Simulation summary

GaInB2N4 (space group P3m1, no. 156) was studied in MACE-MPA-0 (machine-learned potential), where its bulk modulus equals 218 GPa.
Within GGA-PBEsol, NbCaB4 (space group P6/mmm, no. 191) is found to have a bulk modulus of 195 GPa.